{"formula": "Li5Sn2", "sg": "R-3m", "xc": "r2SCAN+rVV10, with independent particles", "film's extinction coefficient k at 248 nm": 2.58, "film's refractive index n at 248 nm": 1.00}
{"formula": "BiGaSn2", "sg": "I-42d", "xc": "r2SCAN, with independent particles", "film's extinction coefficient k at 248 nm": 2.73, "film's refractive index n at 248 nm": 1.24}
{"formula": "In3Sb2Te", "sg": "Immm", "xc": "r2SCAN+rVV10, with independent particles", "film's extinction coefficient k at 248 nm": 2.22, "film's refractive index n at 248 nm": 1.09}
{"formula": "In3Ir2Ti3", "sg": "P-62m", "xc": "r2SCAN, with independent particles", "film's extinction coefficient k at 248 nm": 3.11, "film's refractive index n at 248 nm": 1.77}
{"formula": "BiNdNi", "sg": "F-43m", "xc": "r2SCAN with the gap of HSE06, with independent particles", "film's extinction coefficient k at 248 nm": 2.85, "film's refractive index n at 248 nm": 2.50}
{"formula": "NiPrZn", "sg": "P-62m", "xc": "r2SCAN, with independent particles", "film's extinction coefficient k at 248 nm": 2.28, "film's refractive index n at 248 nm": 1.32}
{"formula": "CrLiMo2O8", "sg": "P-1", "xc": "r2SCAN+U with the gap of HSE06, with independent particles", "film's extinction coefficient k at 248 nm": 0.31, "film's refractive index n at 248 nm": 2.65}
{"formula": "Br2Hg5O4", "sg": "Ibam", "xc": "r2SCAN with the gap of HSE06, with independent particles", "film's extinction coefficient k at 248 nm": 0.76, "film's refractive index n at 248 nm": 2.43}
{"formula": "Ca3Ir2Sn2", "sg": "Pbcm", "xc": "r2SCAN+rVV10, with independent particles", "film's extinction coefficient k at 248 nm": 1.62, "film's refractive index n at 248 nm": 1.70}
{"formula": "GeRu7", "sg": "Cmmm", "xc": "r2SCAN, with independent particles", "film's extinction coefficient k at 248 nm": 3.29, "film's refractive index n at 248 nm": 1.29}
{"formula": "FeSb2Sc6", "sg": "P-62m", "xc": "r2SCAN, with independent particles", "film's extinction coefficient k at 248 nm": 2.00, "film's refractive index n at 248 nm": 1.96}